Simulation summary

r²SCAN predicts that the (111̄) Co1 O4 Te1 surface (P2₁/c) has an ionization energy of 6.59 eV. r²SCAN gives B6 Ta2 Zr1 (P6/mmm) an E_f of -0.81 eV per atom. r2SCAN+rVV10 gives Bi4 Ga1 In3 (P4̄3m) an atomic volume of 32.3 Å³ per atom. r²SCAN predicts that CrB-type LaGa has a magnetic moment per atom of 0.04 μ_B/atom.